DFT results

One impact of a neutral 15 eV He atom on clean W(100) (target at 0 K, bombarded at normal incidence, line of incidence 1.08 Å from W in the surface plane and 1.44 Å from W 1.5 Å beneath it, depth zero at the highest host atom, negative on the vacuum side) was studied in r²SCAN molecular dynamics (remark: one trajectory, not a mean), where its depth of the impinging particle after 16.4 fs of simulation time equals 0.16 angstrom, its depth of the impinging particle after 19.9 fs of simulation time equals 0.36 angstrom, its depth of the impinging particle after 28.6 fs of simulation time equals -0.15 angstrom, its depth of the impinging particle after 32.7 fs of simulation time equals -0.68 angstrom, its depth of the impinging particle after 41.2 fs of simulation time equals -2.36 angstrom and its depth of the impinging particle after 46.5 fs of simulation time equals -3.50 angstrom. Within r²SCAN molecular dynamics, one impact of a neutral 6.8 eV Xe atom on clean Pt(111) (polar angle of incidence 45°, impact parameters of 0.89 Å and 1.11 Å with respect to two first-layer Pt atoms, surface temperature 0 K, depth counted downward from the top host atom) (remark: one trajectory, not a mean) is found to have a depth of the impinging particle after 118.7 fs of simulation time of -1.94 angstrom, a depth of the impinging particle after 141.7 fs of simulation time of -2.06 angstrom, a depth of the impinging particle after 200.7 fs of simulation time of -2.90 angstrom, a depth of the impinging particle after 229.4 fs of simulation time of -3.36 angstrom, a depth of the impinging particle after 258.1 fs of simulation time of -3.80 angstrom and a depth of the impinging particle after 315.9 fs of simulation time of -4.69 angstrom. Within r²SCAN molecular dynamics, one impact of a neutral 42 eV Ar atom on graphite(0001) (incident along the normal, aimed at a point 0.1 Å from the middle of the widest gap between the top atoms, on a line that passes 1.32 Å from C at the top and 1.36 Å from C at the top, slab at 0 K, depths below the host's highest atom, negative above it) (remark: one trajectory, not a mean) is found to have a depth of the impinging particle after 57.5 fs of simulation time of -0.93 angstrom, a depth of the impinging particle after 73.4 fs of simulation time of -1.52 angstrom, a depth of the impinging particle after 88.4 fs of simulation time of -2.22 angstrom and a depth of the impinging particle after 101.1 fs of simulation time of -2.86 angstrom. Within r²SCAN molecular dynamics, one impact of a neutral 25 eV F atom on clean Ru(0001) (normal incidence, aimed 0.1 Å from the topmost Ru atom, impact parameters 0.10 Å to top-layer Ru and 1.48 Å to Ru lying 2.0 Å below the top, slab temperature 0 K, depth measured from the topmost host atom (negative above it)) (remark: one trajectory, not a mean) is found to have a depth of the impinging particle after 0.5 fs of simulation time of -2.96 angstrom, a depth of the impinging particle after 4.3 fs of simulation time of -2.33 angstrom, a depth of the impinging particle after 8 fs of simulation time of -1.70 angstrom, a depth of the impinging particle after 12.4 fs of simulation time of -1.14 angstrom, a depth of the impinging particle after 14.6 fs of simulation time of -1.20 angstrom and a depth of the impinging particle after 20.1 fs of simulation time of -1.83 angstrom. One impact of a neutral 25 eV Cl atom on rearranged form of amorphous SiO2 with F (incident along the normal, on a line that passes 0.56 Å from F 1.4 Å below the top and 0.92 Å from Si 2.3 Å below the top, slab at 0 K, at the moment of the greatest force on the projectile) was studied in r²SCAN molecular dynamics (remark: the slab is thin for this impact; one trajectory, not a mean; a learned potential made the glass), where its instantaneous penetration depth of the projectile from the topmost host atom (negative above it) equals 0.34 angstrom. Within r²SCAN molecular dynamics, one impact of a neutral 15 eV Ar atom on Si(100)-2×1 fully covered by F-Si-Si-F dimers (incident along the normal, aimed at a point 0.1 Å from the highest atom, which is F, on a line that passes 0.11 Å from F 1.5 Å above the top and 0.60 Å from Si at the top, slab at 0 K, depths below the host's highest atom, negative above it) (remark: one trajectory, not a mean) is found to have a depth of the impinging particle after 1.3 fs of simulation time of -4.76 angstrom, a depth of the impinging particle after 8.9 fs of simulation time of -4.11 angstrom, a depth of the impinging particle after 16.7 fs of simulation time of -3.46 angstrom, a depth of the impinging particle after 23.9 fs of simulation time of -2.96 angstrom, a depth of the impinging particle after 28.5 fs of simulation time of -2.77 angstrom and a depth of the impinging particle after 70 fs of simulation time of -2.45 angstrom. Within r²SCAN molecular dynamics, one impact of a neutral 5 eV F atom on fluorinated (-111)-oriented surface of monoclinic-phase HfO2 with fluorine at 18.3 atoms per square nanometre (perpendicular impact on a slab at 0 K, lateral offsets of 1.14 Å from F lying 1.0 Å above the uppermost host atom and 1.30 Å from Hf lying 0.5 Å below it, depth positive below that atom) (remark: one trajectory, not a mean) is found to have a depth of the impinging particle after 58.3 fs of simulation time of -0.61 angstrom, a depth of the impinging particle after 100.3 fs of simulation time of -0.82 angstrom, a depth of the impinging particle after 139.3 fs of simulation time of -0.61 angstrom, a depth of the impinging particle after 169.3 fs of simulation time of -1.13 angstrom and a depth of the impinging particle after 211.3 fs of simulation time of -1.25 angstrom. One impact of a neutral 25 eV He atom on MoS2 monolayer (incident along the normal, aimed at a point 0.1 Å from the highest Mo atom, on a line that passes 1.77 Å from S at the top and 1.80 Å from S at the top, slab at 0 K, depths below the host's highest atom, negative above it) was studied in r²SCAN molecular dynamics (remark: one trajectory, not a mean), where its depth of the impinging particle after 12.5 fs of simulation time equals 0.25 angstrom, its depth of the impinging particle after 14.9 fs of simulation time equals -0.41 angstrom, its depth of the impinging particle after 17.1 fs of simulation time equals -1.06 angstrom, its depth of the impinging particle after 19.1 fs of simulation time equals -1.72 angstrom and its depth of the impinging particle after 21.2 fs of simulation time equals -2.37 angstrom.